Compound; Case; Functional; Remark; Result
Si (silicon); Bi_Si–Si_i, net spin 0 μB at charge +3 and 1 μB at charge +2; DFT (r2SCAN); "one charge is never the lowest (negative U); the pair isn't bound at some charges; this method missed its lab check"; "(2+/3+) defect level above the top of the valence band 0.06 eV; (2+/3+) defect level below the bottom of the conduction band 0.71 eV"
β-Ga2O3 (C2/m) with Mn on 8.33% of the Ga sites (3.2×10²¹ cm⁻³); periodic array of neutral dopants, site beside 6 O, at the undoped r2SCAN lattice, site symmetry m, no spin-orbit coupling; DFT (r2SCAN); "not checked against measurements; another form is close in energy, and other methods may prefer it"; "magnetic moment per dopant atom 4 μB; magnetic moment of the manganese atom 3.70 μB; magnetic moment on the atoms neighboring Mn 0.11 μB"